Computed values

We ran DFT-PBEsol on a single Ti adatom at an A step (with a square microfacet) of Mg(0001) (remark: the same calculation in r2SCAN+rVV10 missed its lab check on metal adatoms; the adatom is metastable, as it's lower once it enters or rearranges the surface) and found that its adatom adsorption energy at the lower step edge, referenced to the isolated atom (negative if bound) is -3.393 eV.

When a lone W adatom at a step of Nb(110) whose edge runs along a close-packed row is calculated with DFT-PBEsol (remark: the same calculation in r2SCAN+rVV10 missed its lab check on metal adatoms; the adatom is metastable, as it's lower once it enters or rearranges the surface), the adatom adsorption energy at the lower step edge, referenced to the isolated atom (negative if bound) is -7.840 eV.